Computed values

According to B3LYP-D4/C-PCM, the third transition state in the aqueous cleavage of the Ge-Ge bond of Ge(GeH3)F2-GeH3 (a cluster model of germanium) by F⁻ (3 further explicit waters, etchant at 1 mol/L, associative path; at this point: Ge-Ge breaks) has a Ge-Ge distance (bond to the leaving group) of 3.363 Å and a magnitude of the imaginary frequency of 68 cm-1.

According to B3LYP-D4/C-PCM, the second intermediate in the aqueous cleavage of the Ge-Ge bond of GeHF2-GeH3 (a cluster model of germanium) by HF (3 further explicit waters, etchant at 1 mol/L, associative path; at this point: with the bond broken and a new group on the center) has a Ge-Ge distance (bond to the leaving group) of 4.059 Å.

At the B3LYP-D4/C-PCM level, the first intermediate in the aqueous cleavage of the Ge-Ge bond of GeF3-GeH3 (a cluster model of germanium) by F⁻ (3 further explicit waters, etchant at 1 mol/L, associative path; at this point: adduct) shows a Ge-Ge distance (bond to the leaving group) of 2.442 Å.

According to B3LYP-D4/C-PCM, the second transition state in the aqueous oxidation of the Ge-Ge bond of GeHF2-GeH3 (a cluster model of germanium) by H2O2 (3 further explicit waters, etchant at 1 mol/L, multistep oxidation; at this point: Ge-O forms, Ge-Ge breaks, O-O breaks and H transfer) has a Ge-Ge distance (bond to the leaving group) of 2.549 Å and a magnitude of the imaginary frequency of 463 cm-1.

At the B3LYP-D4/C-PCM level, the second intermediate in the aqueous cleavage of the Ge-Ge bond of Ge(GeH3)(OH)2-GeH3 (a cluster model of germanium) by OH⁻ with N(CH3)4⁺ (3 further explicit waters, etchant at 1 mol/L, its parts already together, associative path; at this point: with the bond broken and a new group on the center) shows a Ge-Ge distance (bond to the leaving group) of 4.365 Å.

At the B3LYP-D4/C-PCM level, the intermediate in the aqueous cleavage of the Ge-Ge bond of GeH2F-GeH3 (a cluster model of germanium) by HF (3 further explicit waters, etchant at 1 mol/L, associative path; at this point: adduct) shows a Ge-Ge distance (bond to the leaving group) of 2.435 Å.

According to B3LYP-D4/C-PCM, the first transition state in the aqueous oxidation of the Ge-Ge bond of Ge(GeH3)(OH)2-GeH3 (a cluster model of germanium) by peracetic acid (3 further explicit waters, etchant at 1 mol/L, multistep oxidation; at this point: Ge-O forms and 2 H transfers) has a Ge-Ge distance (bond to the leaving group) of 2.449 Å, a magnitude of the imaginary frequency of 711 cm-1, a Ge-O distance (forming bond) of 2.816 Å and an angle between the forming bond and the bond to the leaving group of 75 degrees.

According to B3LYP-D4/C-PCM, the intermediate in the aqueous cleavage of the Ge-Ge bond of Ge(GeH3)2(OH)-GeH3 (a cluster model of germanium) by F⁻ (3 further explicit waters, etchant at 1 mol/L, direct path with no adduct; at this point: with the bond broken and a new group on the center) has a Ge-Ge distance (bond to the leaving group) of 4.190 Å, a Ge-F distance (new bond) of 1.829 Å and an angle between the new bond and the bond to the leaving group of 164 degrees.

According to B3LYP-D4/C-PCM, the second transition state in the aqueous cleavage of the Ge-Ge bond of GeH2(GeH3)-GeH3 (a cluster model of germanium) by HO2⁻ (keeping its O-O bond) (3 further explicit waters, etchant at 1 mol/L, direct path with no adduct; at this point: H transfer) has a Ge-Ge distance (bond to the leaving group) of 4.682 Å and a magnitude of the imaginary frequency of 1264 cm-1.

At the B3LYP-D4/C-PCM level, the third transition state in the aqueous cleavage of the Ge-Ge bond of GeHF2-GeH3 (a cluster model of germanium) by HF (3 further explicit waters, etchant at 1 mol/L, associative path; at this point: H transfer) shows a Ge-Ge distance (bond to the leaving group) of 4.052 Å and a magnitude of the imaginary frequency of 494 cm-1.

At the B3LYP-D4/C-PCM level, the transition state in the aqueous oxidation of the Ge-Ge bond of Ge(GeH3)2F-GeH3 (a cluster model of germanium) by peracetic acid (3 further explicit waters, etchant at 1 mol/L, one-step oxidation; at this point: 3 Ge-O bonds form, Ge-Ge breaks, O-O breaks and H transfer) shows a Ge-Ge distance (bond to the leaving group) of 2.575 Å and a magnitude of the imaginary frequency of 509 cm-1.

At the B3LYP-D4/C-PCM level, the second transition state in the aqueous oxidation of the Ge-Ge bond of GeH(GeH3)F-GeH3 (a cluster model of germanium) by H2O2 (3 further explicit waters, etchant at 1 mol/L, multistep oxidation; at this point: 2 Ge-O bonds form, Ge-Ge breaks and O-O breaks) shows a Ge-Ge distance (bond to the leaving group) of 2.543 Å, a magnitude of the imaginary frequency of 507 cm-1, a Ge-O distance (forming bond) of 3.183 Å and an angle between the forming bond and the bond to the leaving group of 96 degrees.